Simulation summary

Formula & Space group & Method & Result \\
\hline
SrCaPd5Ge2 & P4/mmm & r²SCAN & reflectance at 450 nm 54 %; reflectance at 550 nm 55 %; reflectance at 633 nm 56 %; reflectance at 650 nm 56 % \\
AcCr$_{3}$(BO$_{3}$)$_{4}$ & R32 & r2SCAN+U & volume per atom 10.2 Å³ per atom \\
MgPt$_{3}$ & Cmmm & r²SCAN & minimum magnesium–platinum bond distance d$_{min}$ 2.76 angstrom; Pt–Pt nearest-neighbor distance 2.76 angstrom \\
TlAgBiBr6 & P-31c & r2SCAN+rVV10 & free-carrier plasma energy without interband screening 1.50 eV; lowest principal unscreened plasma frequency 1.42 eV; lowest bulk plasmon energy 1.00 eV; interband absorption edge 0.36 eV; width of the transparent window on the high-energy side of the plasmon 0.00 eV; solar energy absorption of an opaque layer 82 % \\
La3Au4Zn4 & Immm & r²SCAN & K$_{0}$ 82 GPa \\
TiPdAuIn & F-43m & r²SCAN & avg. Bader vol. (Ti) 10.6 Å3; avg. Bader vol. (Pd) 19.6 Å3; avg. Bader vol. (Au) 22.2 Å3; avg. Bader vol. (In) 16.3 Å3 \\
Zr$_{4}$CuGa$_{3}$ & Pmm2 & r²SCAN & minimum copper–gallium bond distance d$_{min}$ 2.49 angstrom; Ga–Ga nearest-neighbor distance 2.52 angstrom; minimum zirconium–copper bond distance d$_{min}$ 2.80 angstrom; minimum zirconium–gallium bond distance d$_{min}$ 2.80 angstrom \\
NiPdPtSn & P4/nmm & r²SCAN & Ni 3d PDOS at E$_{F}$ (states/eV/Ni atom) 0.66; Pd 4d PDOS at E$_{F}$ (states/eV/Pd atom) 0.25; Pt 5d PDOS at E$_{F}$ (states/eV/Pt atom) 0.39; Sn 5s PDOS at E$_{F}$ (states/eV/Sn atom) 0.054; Sn 5p PDOS at E$_{F}$ (states/eV/Sn atom) 0.30 \\
Ba3GaSb3 & Pnma & r2SCAN+rVV10 & hole mass along the a-axis 0.42 m0; c-axis hole effective mass 0.67 m0; hole effective mass along [010] 3.3 m0 \\
YScTa$_{2}$Ge$_{2}$ & P4mm & r²SCAN & electric field gradient V$_{zz}$ at Y -5.47 ×10²¹ V/m²; electric field gradient asymmetry η at the yttrium nucleus 0.00; electric field gradient V$_{zz}$ at Sc -1.95 ×10²¹ V/m²; electric field gradient asymmetry η at the scandium nucleus 0.00; abs(C$_{Q}$) for Sc 10.4 MHz; frequency of the uppermost Sc NQR line 2.22 MHz \\
Ca$_{3}$Ni$_{4}$Ga$_{7}$ & C2/m & r²SCAN & DOS(E$_{F}$) 0.43 per eV per atom \\
BaTbMn$_{2}$O$_{6}$ & Cmmm & r2SCAN+U & Ba 5d PDOS at E$_{F}$ (states/eV/Ba atom) 0.003; Tb 5d PDOS at E$_{F}$ (states/eV/Tb atom) 0.009; Mn 3d PDOS at E$_{F}$ (states/eV/Mn atom) 0.31; O 2p PDOS at E$_{F}$ (states/eV/O atom) 0.075 \\